Q: What does SevenNet-0 (machine-learned potential) give for GeSi₂ (P3̄m1, No. 164) (+2% biaxial strain in the (0001) plane, other dimensions held) (remark: without LO-TO splitting)?
A: The highest zone-center phonon frequency is 386 cm⁻¹.

Task: estimate the PBE+D3(BJ) result for Al₂AsP (P4̄m2, No. 115) (+3% uniaxial strain along [001], other dimensions held) (remark: without LO-TO splitting).
Answer: highest zone-center phonon frequency 403 cm⁻¹